First-principles data

We ran HISS on an O vacancy with added 2 H near the interface of amorphous Al2O3 on amorphous SiO2 (2.6 Å into the amorphous Al2O3 from interface 1) (remark: one site in one model; a metastable level in HSE06; the passivant doesn't stay bonded at the defect; the same calculation in HSE06 missed its lab check) and found that its thermodynamic transition level ε(+1/0) relative to the valence band maximum of amorphous Al2O3 is 2.39 eV.
When Si on C's site near the interface of Al2O3 on 4H-SiC(0001) (0.5 Å into the 4H-SiC from interface 2, the C face, (000-1), of 4H-SiC against Al2O3, at a site bonded to 1 O + 3 Si) is calculated with HSE06 hybrid DFT (remark: one site in one model; a metastable level; involves a charge that breaks a bond of the interface's own; not converged with the cell's size; this method missed its lab check), the thermodynamic transition level ε(-1/-2) relative to the valence band maximum of amorphous Al2O3 is 3.71 eV and the (-1/-2) charge transition level below the CBM of amorphous Al2O3 is 1.73 eV.
We ran HSE06 hybrid DFT on interstitial oxygen near the interface between amorphous Al2O3 and the underlying amorphous InGaZnO4 (5.0 Å from interface 2 in a-Al2O3, bonded to 1 O for q = +2 and to 3 Al for q = -2) (remark: one site in one model; a metastable level; not converged with the cell's size; its depth differs with its charge; this method missed its lab check) and found that its thermodynamic transition level ε(-1/-2) relative to the valence band maximum of amorphous Al2O3 is 1.55 eV and its (-1/-2) charge transition level below the CBM of amorphous Al2O3 is 3.89 eV.
We ran HSE06 hybrid DFT on a vacant O site near the interface of orthorhombic-phase Hf0.5Zr0.5O2(100) on amorphous Al2O3 (depth 2.1 Å into o-Hf0.5Zr0.5O2 measured from interface 1, 2 Hf + 1 Zr coordination) (remark: one site in one model; a metastable level; this method missed its lab check) and found that its thermodynamic transition level ε(-1/-2) relative to the valence band maximum of amorphous Al2O3 is 4.86 eV and its (-1/-2) charge transition level below the CBM of amorphous Al2O3 is 0.58 eV.
When V_P near the interface of an Al2O3 layer on the In-terminated InP(001) surface (7.9 Å into the InP from interface 2, the lower cation-terminated (001) face of InP against Al2O3, at a site bonded to 4 In) is calculated with HSE06 hybrid DFT (remark: one site in one model; this method missed its lab check), the thermodynamic transition level ε(+1/-1) relative to the valence band maximum of amorphous Al2O3 is 2.27 eV and the (+1/-1) charge transition level below the CBM of amorphous Al2O3 is 3.17 eV.
When interstitial H near the interface of amorphous Al2O3 on amorphous Si3N4 (0.5 Å into the amorphous Al2O3 from interface 2, bonded to 1 O at charge +1, bonded to 2 Al at charge -1) is calculated with HSE06 hybrid DFT (remark: one site in one model; a metastable level; the H stays a proton, with its electrons on the stack's own atoms; its depth differs with its charge; this method missed its lab check), the thermodynamic transition level ε(0/-1) relative to the valence band maximum of amorphous Al2O3 is 3.36 eV and the (0/-1) charge transition level below the CBM of amorphous Al2O3 is 2.08 eV.